Computed values

methylated amorphous SiO2 (a model of SiOCH), with 2.8 Si-CH3 and 1.4 OH per nm², NH3 adsorbed on a full inhibitor layer of (dimethylamino)trimethylsilane (bound by SiMe3(NMe2) + H* → SiC3H9* + C2H7N; 0.7 per nm²), 1.45 nm² cell
functional: rev-vdW-DF2//r2SCAN+rVV10
remark: r2SCAN+rVV10 missed its lab check on layers' densities and losses; one patch of a glass that a learned potential made; the slab may have a lower form
molecular adsorption energy (negative if bound): -0.36 eV

freestanding corundum-type Al₂O₃ (α phase, R3̄c) nanosheet with (112̄0) faces and a thickness of 6 cation layers, indexing cell 4.8 Å × 4.8 Å × 13.0 Å, H₂O uptake of 2 per 36 Å² per side
functional: LDA on r2SCAN+rVV10 geometries
remark: not checked against measurements
energy relative to the bulk α (corundum, R-3c) phase and free H2O at 0 K: 46.4 meV per cation

Ge(111) with a monolayer of H (one on each outermost Ge atom), etch step (*Ge)3GeH + H2(g) → (*Ge)2GeH2 + *GeH (H2 breaking the Ge-Ge back bond), periodic slab with a lateral area of 1.25 nm²
functional: HSE06-D3(BJ)//r2SCAN+rVV10
remark: r2SCAN+rVV10 missed its lab check on barriers
activation barrier (from the adsorbed state): 2.79 eV
transition-state energy (relative to the separated reactants): 2.74 eV
reverse barrier: 1.70 eV

reaction Ru(dmbd)(CO)* → Ru(dmbd)* + CO* on Ru(10-15), dmbd: 2,3-dimethylbutadiene
functional: harmonic transition-state theory on rev-vdW-DF2
remark: this method missed its lab check on barriers
log10 of the forward rate constant in s⁻¹ (200 °C): 10.6
log10 of the forward rate constant in s⁻¹ (300 °C): 11.1
log10 of the forward rate constant in s⁻¹ (400 °C): 11.5
log10 of the backward rate constant in s⁻¹ (300 °C, per site at unit coverages): 9.9

3C-silicon carbide, Bᵢ, under the most favourable growth conditions for the dopant, Δμ_B = -0.03 eV relative to the elemental phase
functional: r2SCAN with HSE06 band edges
remark: a lower state may be missing; an unsure finite-size correction; not checked against measurements
formation energy with Fermi level at valence band top (charge +3): 1.11 eV
formation energy with Fermi level in mid gap: 4.45 eV

amorphous InGaZnO₄ with a low mass density of 4.75 g cm⁻³, Zn atom (bonded to 3 O; 3.97 Å from the defect) at an O vacancy holding one H (charge +1; as H on metal; the missing O was bonded to 2 Ga and 1 Zn; nearest metals Zn at 2.0 Å, Ga at 2.5 Å, Ga at 3.3 Å, In at 3.6 Å and In at 3.7 Å)
functional: LAK on r2SCAN geometries
remark: such values missed their lab check; a learned potential made the glass; includes a lasting rearrangement of the glass
quadrupole coupling C_Q of ⁶⁷Zn: 50.3 MHz

the gas-phase dissociative ionization e⁻ + SiCl(OH) → Si(OH)⁺ + Cl + 2 e⁻
functional: r2SCAN-D4//ωB97X-D3(BJ)
remark: not checked against measurements
thermochemical threshold energy at 0 K: 11.43 eV

SiPh(OMe)3 adsorbed on bare α-MoO3(010), coverage 0.77 per nm², intact
functional: r2SCAN+rVV10
net Bader charge on the adsorbate: 0.06 e
vacuum level shift on adsorption: -0.13 eV

H at the Σ5 (310)[001] symmetric tilt grain boundary of Ir (fcc), interstitial segregant, 4.28 atoms/nm² of boundary
functional: LAK + Landauer transport
remark: the same calculation in r2SCAN missed its lab check on pure metals' clean boundaries; may not be converged
specific resistance added to the clean boundary's: 0.026 fΩ m²
specific resistance: 0.846 fΩ m²
mean electron reflection probability: 63.0 %
Landauer conductance per area: 0.7450 ×10¹⁵ S/m²

delta-Al₃Ni₂, at the r2SCAN equilibrium geometry
functional: r2SCAN + Boltzmann transport with a constant mean free path
remark: this method missed its lab check
ordinary weak-field Hall coefficient at 295 K (negative if electron-like) (field along a): 2.36 ×10⁻¹⁰ m³/C
ordinary weak-field Hall coefficient at 295 K (negative if electron-like) (field along c): 3.63 ×10⁻¹⁰ m³/C
ordinary weak-field Hall coefficient at 295 K (negative if electron-like) (averaged over directions): 2.78 ×10⁻¹⁰ m³/C

amorphous mixed oxide of indium, gallium and zinc in the atomic proportions 10:1:1, In atom (bonded to 5 O at 2.12 to 2.28 Å), pristine, quenched model 4
functional: DFT-r2SCAN
remark: such values missed their lab check, which had only other elements; a learned potential made the glass
quadrupole coupling C_Q of ¹¹⁵In: 96 MHz
field-gradient asymmetry η: 0.68

tetragonal (P42/nmc) HfO₂ doped with 18.8 at.% Ti (cation basis), no applied stress, one SQS realization with cell contents Hf₂₆Ti₆O₆₄
functional: r2SCAN+rVV10
remark: not checked against measurements; the tetragonal cell is distorted, and is tetragonal only on average
shortest edge of the pseudocubic cell: 5.016 Å
middle edge of the pseudocubic cell: 5.016 Å
longest edge of the pseudocubic cell: 5.219 Å

the gas-phase silylation Ru(EtCp)(dmpd) + SiH4 → Ru(SiH3)(dmpd) + EtCpH, EtCpH: 1-ethylcyclopentadiene, dmpd: 2,4-dimethylpentadienyl
functional: transition-state theory with Eckart tunneling on ωB97M-V//ωB97X-D3(BJ)
remark: not checked against measurements; in ωB97M-V at 300 °C it's limited by the products' separation, so only an upper bound; part of the path wasn't followed, so the barrier may be higher
log10 of the rate constant in cm³ molecule⁻¹ s⁻¹ (100 °C, high-pressure limit): -43.8
log10 of the rate constant in cm³ molecule⁻¹ s⁻¹ (200 °C, high-pressure limit): -35.7
log10 of the rate constant in cm³ molecule⁻¹ s⁻¹ (300 °C, high-pressure limit): -30.5
log10 of the rate constant in cm³ molecule⁻¹ s⁻¹ (400 °C, high-pressure limit): -26.8

a-InGaO (In:Ga = 1:5), O atom (bonded to 1 In and 2 Ga; 3.09 Å from the defect) at interstitial H (charge -1; as a hydroxyl; nearest metals Ga at 2.5 Å, Ga at 2.5 Å, Ga at 2.7 Å, Ga at 3.0 Å and Ga at 3.1 Å)
functional: DFT-r2SCAN
remark: not checked against measurements; a learned potential made the glass; metals trap two of the electrons, and in HSE06 such forms are almost never as stable as charge +1; includes a lasting rearrangement of the glass; without the cell's charged background, about 0.2 eV higher per unit of positive charge; with the core hole its sign may differ
initial-state O 1s binding-energy shift (relative to its element's mean in the defect-free film): -0.07 eV
initial-state O 1s binding-energy shift (relative to the same atom without the defect): -0.01 eV

β-Si₃N₄(0001) (6.0 NH₂/nm², 6.0 NH/nm²), surface N atom (bonded to 2 H and Si, and to In of the adsorbate; donating an H bond to N; level with the adsorbate-free surface's top heavy atom) beside the adsorbed product of the step N-H* + InMe3 → N-InMe2* + CH4, at a coverage of 0.67/nm²
functional: PBEsol ΔSCF on r2SCAN+rVV10 geometries
remark: its lab check passed, but had no case like this; the product may have lower forms
core-level N 1s binding energy (from the vacuum level of the adsorbate-free surface, calibrated to one measured line): 402.50 eV
core-level N 1s binding-energy shift (relative to the substrate's own line): 1.95 eV

S substituting for Ni at the Σ5 (210)[001] symmetric tilt grain boundary in fluorite NiSi2, substituting for Ni 0.7 Å from the boundary plane, one solute atom per 1.30 nm²
functional: DFT-r2SCAN
remark: not checked against measurements; the solute relaxes over 1 Å off that site
segregation energy from a substitutional site in bulk NiSi2 (negative if bound): -1.73 eV

clean (111) surface of copper, full inhibitor layer of butylsilane (bound by SiH3(nBu) → SiC4H11* + ½ H2), lateral cell area 1.48 nm², 6.1 molecules per square nanometre
functional: rev-vdW-DF2//r2SCAN+rVV10
remark: r2SCAN+rVV10 missed its lab check on layers' densities and losses; a denser layer of further products may form
mean reaction energy per molecule: -0.80 eV
reaction energy of putting back the most weakly held molecule: -0.94 eV

gaseous MoCl2(PMe3)2, name: dichlorobis(trimethylphosphine)molybdenum
functional: binary-encounter-Bethe (BEB) theory on Hartree-Fock orbitals with an ωB97M-V threshold
remark: not checked against measurements; Hartree-Fock's electronic state may differ from DFT's; a ground state's spin is unsure
peak total electron-impact ionization cross section: 36.5 Å²
electron energy at the peak of the ionization cross section: 70 eV

bare anatase TiO2(101), etch step HCl(g) → Cl (on 1 Ti) + H (on 1 O) (HCl splitting its H-Cl bond, starting over Ti and O), 1.16 nm² cell
functional: transition-state theory on ωB97M-V//r2SCAN+rVV10
remark: not checked against measurements
log10 of the rate constant of crossing the barrier in s⁻¹ (from the adsorbed state, 25 °C): 11.1
log10 of the rate constant of crossing the barrier in s⁻¹ (from the adsorbed state, 250 °C): 11.6
log10 of the rate constant of crossing the barrier in s⁻¹ (from the adsorbed state, 600 °C): 11.9

antipolar Pbca ZrO₂ doped with 12.5 cat.% Ge that successively fills adjacent cation planes perpendicular to the b axis of the polar phase, Zr₂₈Ge₄O₆₄ supercell, cell shape and volume relaxed to zero stress
functional: DFT-PBEsol
remark: not checked against measurements
shortest edge of the pseudocubic cell: 4.995 Å
middle edge of the pseudocubic cell: 5.052 Å
longest edge of the pseudocubic cell: 5.215 Å

hydrogen-passivated Si₀.₅Ge₀.₅(100)-(2×1) surface with a single H on every dimer atom, reaction Si-H* + SiH4 → Si-SiH3* + H2, 1.22 nm² slab cell, gas phase at 10 Pa
functional: transition-state theory on rev-vdW-DF2//r2SCAN+rVV10
remark: this method missed its lab check on sticking probabilities; one random arrangement of the alloy; other bonds change too; with estimated vibrations
log10 of the rate constant of the reaction from the adsorbed state in s⁻¹ (250 °C): -7.6

nickel monoaluminide (space group Pm3̄m, #221), H bound to the Ni vacancy, hydrogen uptake from gaseous H₂ at a site bordered by 1 Ni, counting the cost of creating the vacancy by moving one Ni to its elemental phase
functional: RPBE on rescaled r2SCAN geometries
remark: not checked against measurements
solution energy (without zero-point energy): 1.56 eV
solution energy (with zero-point energy from r2SCAN): 1.62 eV

electron attachment to an isolated Te(OH)₂ molecule with dissociation into neutral Te(OH) and the OH⁻ anion
functional: ωB97M-V//ωB97X-D3(BJ)
remark: not checked against measurements
thermochemical threshold energy at 0 K: 1.11 eV

aluminum nitride (space group P6₃mc, #186), N recoil, wurtzite (B4), 4-fold coordinated by Al, 192-atom box at 0 K, initial momentum tilted about 3° from [112̄0] and 38° from the bond vector toward a neighbor, with the N atom 3.1 Å ahead lying 0.2 Å off the recoil axis, one simulation with 20.6 eV transferred to the struck atom
functional: RPBE on r2SCAN geometries
remark: not checked against measurements
energy stored in the relaxed damage: 8.81 eV

Cu/W(110) (single adatom, 3% biaxial compression)
functional: RPBE
remark: the same calculation in r2SCAN+rVV10 missed its lab check on metal adatoms
adsorption energy from the free atom (negative if bound): -3.033 eV

gas-phase dissociative ionization e⁻ + MoCp(allyl) → MoCp + allyl⁺ + 2 e⁻
functional: B2GP-PLYP-D3(BJ)//ωB97X-D3(BJ)
remark: not checked against measurements; a ground state's spin is unsure
thermochemical threshold energy at 0 K: 11.89 eV

amorphous mixed oxide of indium, gallium and zinc in the atomic proportions 2:1:3, Zn atom (neighbours O at 1.89, 1.94 and 1.96 Å; nearest metal In at 2.97 Å; 1.82 Å from the defect) at an O vacancy (charge +1; the missing O was bonded to 2 In and 2 Zn; nearest metals In at 1.8 Å, Zn at 1.8 Å, Zn at 2.4 Å, In at 2.4 Å and Zn at 3.7 Å)
functional: HSE06 on r2SCAN geometries
remark: not checked against measurements; a learned potential made the glass; it may ionize in a larger cell; the isotropic part lacks core polarization; this form is never the stable one in HSE06
isotropic ⁶⁷Zn hyperfine coupling: 75.1 MHz
principal ⁶⁷Zn hyperfine value (smallest in size): 66.5 MHz
principal ⁶⁷Zn hyperfine value (middle in size): 68.0 MHz
principal ⁶⁷Zn hyperfine value (largest in size): 90.7 MHz

Σ35 (513)[11-2] symmetric tilt grain boundary in fluorite CoSi2
functional: DFT-PBEsol
remark: not checked against measurements; may include another fault beside the boundary; a lower structure may exist
work of separation: 3.20 J/m²

zinc blende GaN with Yb on 33.3% of the cation sites, stress-free, one quasi-random Ga32Yb16N48 cell
functional: DFT-PBEsol
remark: not checked against measurements
energy relative to the wurtzite phase: 62.1 meV per formula unit

additional sodium atom in the amorphous ZrSiO₄ matrix, charge state q = +1, lowest-energy site per supercell, averaged over supercells
functional: DFT-r2SCAN
remark: this method missed its lab check; a learned potential made the glass
distance from Na to its nearest atom: 2.25 Å

ruthenium aluminide (space group Pm3̄m, #221), unsupported (110) film with a thickness of 0.63 nm, made, thickness 3 ML, temperature 300 K, current direction [11̄0]
functional: PBEsol + non-self-consistent spin-orbit coupling on rescaled r2SCAN geometries
remark: not checked against measurements
ballistic conductance per width: 6.51 G₀/nm
ballistic conductance per cross-sectional area: 0.799 ×10¹⁵ S/m²
ratio to the bulk's ballistic conductance per area: 0.598
ratio to the bulk's conductivity (at the same constant relaxation time): 0.454

surface reaction CH(a) → C(a) + H(a) on the Rh(111) facet
functional: harmonic transition-state theory on optB88-vdW//rev-vdW-DF2
remark: the same calculation in rev-vdW-DF2 missed its lab check on barriers
log10 of the forward rate constant in s⁻¹ (200 °C): 2.8
log10 of the forward rate constant in s⁻¹ (300 °C): 4.6
log10 of the forward rate constant in s⁻¹ (400 °C): 5.9
log10 of the backward rate constant in s⁻¹ (300 °C, per site at unit coverages): 6.9